amorphous gallium zinc oxide (1:2 Ga:Zn) with one O replaced by N, O site, originally CN = 4 with r(O–Zn) = 1.95, 1.97, 2.00, 2.02 Å by hybrid DFT (HSE06) (remark: a learned potential made the glass; not checked against measurements, and a related check on crystals missed; a single hole may be bound too weakly; one site in one model) -> donor ionization energy (0/+1) 1.34 eV, (-1/0) CTL below the CBM 0.68 eV, (0/+1) CTL above the VBM 1.41 eV, acceptor ionization energy (-1/0) 2.07 eV